Simulation summary

L12 Co3V, Hf atom occupying a vanadium lattice site, 25% Hf | DFT-HSE06 | electronic DOS in a window of about ±0.4 eV centered on the Fermi energy: 0.289 states/eV per atom
AlC2Nb2W in #186 | DFT-HSE06 | electronic DOS in a window of about ±0.4 eV centered on the Fermi energy: 0.329 states/eV per atom